Computed values

r2SCAN+rVV10 gives the lithium vanadium selenide Li3VSe4 (space group P-43m) a K0 of 11 GPa.
r2SCAN gives CsCo20Ge6 (space group P-3m1) a formation energy from the elements of 0.05 eV/atom.
r2SCAN predicts that SrSi8As3 (space group C2/m) has an atomic volume of 22.8 A^3/atom.
the study of adsorption in HSE06+D4 (starting from r2SCAN's structures) predicts that a (0001) slab of intermetallic IrCu (space group R-3m) has an energy change on hydrogen adsorption using the HSE06 hybrid functional with Grimme's D4 dispersion of -0.49 eV, an E_ads of CO (HSE06+D4) of -1.13 eV and a HSE06-D4 adsorption energy of H relative to that of CO of 0.64 eV.
r2SCAN+rVV10 gives a (011) slab of lanthanum gallium telluride LaGaTe2 (space group P2_1/m) a valence band maximum below the vacuum level of 4.80 eV.
DD-RSH-CAM with spin-orbit coupling gives RuSbS (space group Pbca) a computed difference between the lowest direct and fundamental band gaps (E_dir − Eg) in DD-RSH-CAM of 0.00 eV.
PBEsol gives a (112) slab of iridium platinum phosphide Ir3PtP2 (space group I4_1md) a specific surface energy of 1.99 J/m².
HSE06 gives GeSi2O6 (space group Pbcn) a computed bandgap of 5.99 eV.
r2SCAN, against HSE06's band edges predicts that a hydrogen interstitial defect (H_i) in AgCu2TaTe2S2 (space group P2) has a defect donor level below the conduction band edge of 1.30 eV, an energy of the defect's acceptor level (E_VBM = 0) of 1.04 eV, a trap depth of the deepest defect level, relative to the nearest band edge of 1.02 eV and a formation energy of interstitial H⁺ with the Fermi level at the valence band maximum of 1.31 eV.
r2SCAN+rVV10 gives a (0001) slab of hafnium indium carbide Hf4In2C3 (space group P-3m1) a specific surface energy of 0.78 J/m².
r2SCAN+rVV10 predicts that ordered MgSn0.5Ge0.5P2 (space group Pc) has a modulus of rigidity of 31 GPa and an E of 81 GPa.
r2SCAN predicts that the potassium yttrium copper sulfide KY2CuS4 (space group Cmcm) has a formation energy from the elements of -1.93 eV/atom.
r2SCAN predicts that the zirconium gallium carbide Zr6Ga2C (space group P2_1/c) has an atomic volume of 19.8 A^3/atom.
r2SCAN gives the nickel aluminum sulfide Ni3Al5S (space group R-3m) an atomic volume of 15.1 A^3/atom.
r2SCAN gives a (101) slab of KSrPO4 (space group Pnma) a specific surface energy of 0.66 J/m².
HSE06 predicts that Ba4Bi2Te (space group I-42d) has a computed bandgap of 1.45 eV.
r2SCAN predicts that intermetallic MnFe6Co (space group P4/mmm) has a maximum local moment m_max of 3.09 μ_B, a Js of 0.00 T, an absolute spin polarisation at the Fermi level of 0.00 % and an energy gain of the FM state over the most stable alternative spin configuration of -22 meV per magnetic atom.
r2SCAN predicts that a (0001) slab of CdPoO3 (space group R-3) has a specific surface energy of 0.53 J/m².
r2SCAN gives the thallium ruthenium oxide TlRu2O6 (space group Fd-3m) a computed bandgap of 0.00 eV.
r2SCAN gives intermetallic Y3NiBi3 (space group I-4m2) a modulus of rigidity of 38 GPa and an E of 95 GPa.
r2SCAN predicts that Ca3Al2Ge3O12 (space group Ia-3d) has a computed direct band gap of 4.51 eV. In experiments on it, the optical gap is 6.0 eV (garnet, approximate, absorption edge near 210 nm, diffuse reflectance).
r2SCAN+rVV10 gives the thorium nickel antimonide Th3Ni3Sb4 (space group I-43d) a formation energy from the elements of -1.01 eV/atom.
HSE06 gives ordered NaIn0.5Ga0.5Ge2N4 (space group P1) a computed direct band gap of 3.02 eV and a computed band gap with SOC of 2.91 eV.
HSE06 gives LaTeI (space group Pnma) a computed direct band gap of 2.22 eV.